DFT results

According to DFT-r2SCAN, EuGdAl3O7 [P21] has a field gradient Vzz (Eu) of -20.5 ×10²¹ V/m², a field gradient's asymmetry (Eu) of 0.19, a quadrupole coupling size (Eu) of 447 MHz, a highest NQR line (Eu) of 133 MHz, a field gradient Vzz (Gd) of -20.4 ×10²¹ V/m² and a field gradient's asymmetry (Gd) of 0.22.